Simulation summary

1. Fe2Pd6Ga [Fmmm]: r²SCAN shear modulus G 42.9 GPa, E 119 GPa, Poisson's coefficient ν 0.38, crystallographic density Dx 10.5 g/cm³, incompressibility K 170 GPa, A^U 4.4